Crystal  Case  Theory  Remark  Stable charge state across the a-In2O3 band gap [e]
O vacancy in the vicinity of the a-In2O3/a-HfO2 interface  at a depth of 2.4 Å in amorphous In2O3 from interface 1, 4-fold coordinated by In  HISS  one site in one model; shallow levels aren't counted; a lower structure may be missing  2